First-principles data

compound	symmetry	case	functional	result
CoFeF6	P21/c	transition: Néel	r2SCAN linear response	θCW (linear response) -512 K; magnon bandwidth from linear-response theory 79 meV; magnon velocity from linear response 24.8 km s⁻¹
Rb2CoFeO4	Pc	transition: Curie	r2SCAN linear response	θCW (linear response) -1284 K; magnon bandwidth from linear-response theory 211 meV; spin-wave stiffness D from linear response 3148 meV Å²
CsPdF3	Pm-3m	transition: Néel	r2SCAN linear response	θCW (linear response) -945 K; magnon bandwidth from linear-response theory 335 meV; magnon velocity from linear response 128.7 km s⁻¹
Na3CuFeO4	C2221	transition: Curie	r2SCAN linear response	θCW (linear response) -27 K; magnon bandwidth from linear-response theory 337 meV; spin-wave stiffness D from linear response 228 meV Å²